Simulation summary

crystal, space group, case, theory, remark, result
"InGaZnO₄ (amorphous, low density, 5.53 g/cm³)", -, hydroxyl's O at an O vacancy holding two H (charge +2), HSE06 ΔSCF on r2SCAN geometries, "a learned potential made the glass; without the cell's charged background, about 0.2 eV higher per unit of positive charge; some sites include a lasting rearrangement of the glass", "average O 1s binding energy shift of 8 sites with respect to the O average in the defect-free film 1.79 eV; O 1s chemical shift with respect to the average O 1s binding energy in the defect-free film, lowest of 8 sites 1.11 eV; ΔBE(O 1s) relative to the O mean in the defect-free film (max of 8 sites) 2.39 eV"
B₂H₆/β-Ga₂O₃(010) (clean surface), -, "coverage 0.73 per nm², intact", r2SCAN+rVV10, "the surface is metastable, as it has a lower form; at best metastable, as a reacted form is lower in r2SCAN+rVV10", shortest adsorbate–surface H–Ga distance 1.99 Å; largest change in B-H bond length on adsorption 0.034 Å
wurtzite AlN with 4.17% In on the cation sublattice, -, "stress-free, one quasi-random Al46In2N48 cell, single domain", r2SCAN+rVV10, this method missed its lab check, "piezoelectric modulus d33 5.1 pm/V; piezoelectric modulus d31 -2.1 pm/V; piezoelectric modulus d15 -2.8 pm/V; piezoelectric strain coefficient d33,f of a laterally clamped film, along c 3.87 pm/V"
trimolybdenum silicide(110), "Pm3̄n, #223", outer planes as cut: Mo2/Mo2/Si2/Mo2 at depths of 0.0/0.9/1.7/2.6 Å, RPBE//rev-vdW-DF2, not checked against measurements, electron work function 4.41 eV
cyclo[CH(SiCl3)CHCHCHCH] adsorbed on Co/Si-terminated CoSi(100), -, -, optB88-vdW//rev-vdW-DF2, the same calculation in rev-vdW-DF2 missed its lab check, "adsorption energy ΔE_ads (exothermic negative) -1.59 eV; formation energy relative to HCl(g), SiH₄(g), CH₄(g) and H₂(g) 1.73 eV"
a-In–Ga–Zn–O with cation ratio In:Ga:Zn = 3:1:2, -, "O atom (bonded to 1 Ga and 2 Zn; to 2 Ga and 2 Zn without the defect; 3.69 Å from the defect) at interstitial H (charge +1; as a hydroxyl; nearest metals In at 2.5 Å, Zn at 2.5 Å, Zn at 2.5 Å, Ga at 2.7 Å and Ga at 3.0 Å)", LAK on r2SCAN geometries, such values missed their lab check; a learned potential made the glass, nuclear quadrupole coupling constant C_Q of ¹⁷O -3.32 MHz
gaseous CrMe⁻, -, "quintet, anion of: methylchromium", ωB97X-D3(BJ), -, distance between Cr and C 2.110 Å
B3 (zinc blende) Al₀.₇₅Sc₀.₂₅N containing 18.8 at.% substitutional Mg (cation-site basis) and 6.25% compensating V_N (N-site basis), -, "stress-free, one quasi-random Al27Sc12Mg9N45 cell", r2SCAN+rVV10, -, effective coordination number (ECN) of Al 3.8; average bond length of Al 1.898 Å; effective coordination number (ECN) of Sc 3.9; average bond length of Sc 2.072 Å; effective coordination number (ECN) of Mg 3.2; average bond length of Mg 2.018 Å
SiH⁻ formation through loss of neutral NH₂ in DEA to gaseous SiH(NH₂), -, -, CCSD(T)//ωB97X-D3(BJ), not checked against measurements, thermochemical onset at 0 K 3.25 eV
gaseous cyclopentadiene (CpH), -, "C atom (bonded to H and 2 C; C-C 1.35 to 1.46 Å; one of 2 alike), isolated molecule", PBEsol ΔSCF on r2SCAN+rVV10 geometries, -, binding energy E_b of the carbon 1s level with respect to the vacuum level on a scale anchored to one measured peak 290.41 eV; ΔBE(C 1s) vs. gas-phase CH₄ (reference C bonded to 4 H) -0.43 eV
gaseous CoH(NH2)(CO)3, -, -, ωB97M-V//ωB97X-D3(BJ), "a species has a lower, rearranged form", ground-state multiplicity 2
"hydroxylated α-cristobalite SiO₂(101) (single silanols, 4.9 OH/nm²)", -, "band of the Si-O stretch of OH bonded to Si (mixed with the bend of OH bonded to Si; motion of the slab's own bonds; 4 modes per cell) at the reacting site before the step O-H* + RuCp2 → O-Ru(C5H5)* + CpH, 1.6 nm² cell", DFT (PBEsol), not checked against measurements, per-cell infrared absorption intensity for light polarized normal to the surface 300 km/mol